DFT results

ferroelectric orthorhombic hafnium dioxide, (Y(Hf)–Zr(Hf)) defect complex, charge state +1, total spin 1, approximate point group C1 | DD-PBE0 on HSE06 geometries (remark: the electron may be partly the host's own) | net spin on all the Hf atoms -0.07 electrons | net spin on all the O atoms 2.07 electrons | net spin on all the Y atoms 0.00 electrons | net spin on all the Zr atoms 0.00 electrons